DFT results

Compound; Space group; Case; Functional; Remark; Isotropic ⁹¹Zr HFCC [MHz]
ordered Hf0.5Zr0.5O2; Pc; scandium at the hafnium position next to gallium at the hafnium position, polar orthorhombic phase, Hf and Zr in alternate (001) planes, charge -1, spin 1/2, about C1 symmetry, nucleus: Zr with 7 O at 2.02 to 2.34 Å, 2.34 Å from the atom with the most spin; PBEsol on HSE06 geometries; "this charge is never the stable one; the isotropic part is numerically unsure by about 3 MHz; the isotropic part lacks core polarization"; 4.03
monoclinic ZrO2; P21/c; Al on Zr's site next to Ta on Zr's site, charge -1, spin 1/2, about C1 symmetry, nucleus: Zr with 7 O at 2.06 to 2.34 Å, 3.24 Å from the atom with the most spin; DD-PBE0 on HSE06 geometries; "hardly checked against measurements for such a metal; the isotropic part is numerically unsure by about 3 MHz; the isotropic part lacks core polarization"; 16.8